Computed values

cubic ZnMg₃Se₄ (#215) by r2SCAN+rVV10 → κ_lat along the a axis at 300 K from the phonon Boltzmann equation in r2SCAN 15.57 W/(m K), b-axis lattice thermal conductivity at 300 K from the Boltzmann transport equation with r2SCAN 15.57 W/(m K), lattice thermal conductivity κL in the c direction at 300 K from the phonon BTE with the r2SCAN functional 15.57 W/(m K), thermal-conductivity-weighted median phonon mean free path at 300 K from r2SCAN BTE calculations 123.3 nm, κL (avg., isotopically pure, 300 K, r2SCAN-BTE) 16.57 W/(m K), Γ_4ph/Γ_total of heat-carrying phonons (r2SCAN+vdW, 300 K) 15.9 %
tetragonal ZnHgTe₂ (#115) by r2SCAN+rVV10 → κ_lat along the a axis at 300 K from the phonon Boltzmann equation in r2SCAN 1.68 W/(m K), b-axis lattice thermal conductivity at 300 K from the Boltzmann transport equation with r2SCAN 1.68 W/(m K), lattice thermal conductivity κL in the c direction at 300 K from the phonon BTE with the r2SCAN functional 1.05 W/(m K), thermal-conductivity-weighted median phonon mean free path at 300 K from r2SCAN BTE calculations 12.8 nm, κL (avg., isotopically pure, 300 K, r2SCAN-BTE) 1.48 W/(m K), four-phonon (4ph) share of scattering among the phonons responsible for heat transport at 300 K from the Peierls–Boltzmann equation in r2SCAN 31.8 %